At the r2SCAN meta-GGA level, La2Ag6Zn in P-3m1 shows a colour CIELAB (L*) of 83, a colour CIELAB (a*) of 2, a colour CIELAB (b*) of 10 and a colour CIELAB (C*) of 10. At the r2SCAN+rVV10 level, C2H4K2N8O2 in P21/c shows an elastic constant (C44) of 9.4 GPa, an elastic constant (C55) of 6.5 GPa, an elastic constant (C66) of 22.8 GPa, an elastic constant (C15) of 1.5 GPa, an elastic constant (C25) of 3.1 GPa and an elastic constant (C35) of 5.2 GPa. At the r2SCAN meta-GGA level, Tl3FeO6 in Cmc21 shows a mean Bader charge (Tl) of 1.62 e, a mean Bader charge (Fe) of 1.73 e and a mean Bader charge (O) of -1.10 e. At the r2SCAN+rVV10 level, orthorhombic K₃TaSe₄ in Pnma, No. 62 shows a mean electron mass of 2.40 electron masses. According to r2SCAN meta-GGA, hexagonal Fe₇C₃ has an electrons per atom (filled shells, Fe 3d) of 6.7, a band centre from the Fermi level (filled shells, Fe 3d) of -2.94 eV, an electrons per atom (filled shells, C 2p) of 3.5 and a band centre from the Fermi level (filled shells, C 2p) of -5.80 eV. According to r2SCAN+rVV10 shifted to the HSE06 gap, Cs2K2HgSb2 in R-3m has a calculated onset above band gap of 0.52 eV, an onset of direct absorption at 10 per μm of 2.19 eV, a direct absorption at 589 nm of 2.0 per μm and an efficiency of an ideal solar cell 0.5 μm thick by direct absorption of 18.1 %. According to r2SCAN meta-GGA, trigonal K₃NaTe₂O₈ in P3̄m1, No. 164 has a distance to the next valence band of 0.05 eV. According to r2SCAN+rVV10, monoclinic RbNpCl₅ in C2/c, No. 15 has a nearest neighbours (Np–Cl) of 2.54 Å and a nearest neighbours (Rb–Cl) of 3.25 Å. According to r2SCAN+U, Pmnb Li₂MnSiO₄ has a quadrupole coupling size (Mn) of 29.9 MHz, a highest NQR line (Mn) of 8.49 MHz, a field gradient Vzz (Si) of 0.46 ×10²¹ V/m² and a field gradient's asymmetry (Si) of 0.36. According to r2SCAN meta-GGA, tetragonal Pd₅Zn₂Al in I4/mmm, No. 139 has a quadrupole coupling size (Al) of 1.20 MHz and a highest NQR line (Al) of 0.361 MHz. According to r2SCAN meta-GGA, orthorhombic LiBaScS₃ in Cmcm, No. 63 has a mean Bader basin volume (Li) of 3.1 Å³, a mean Bader basin volume (Ba) of 25.8 Å³, a mean Bader basin volume (Sc) of 10.4 Å³ and a mean Bader basin volume (S) of 30.4 Å³. According to r2SCAN meta-GGA, orthorhombic ordered LaSn₀.₅Si₀.₅ in Amm2, No. 38 has a volume of 29 Å³ per atom.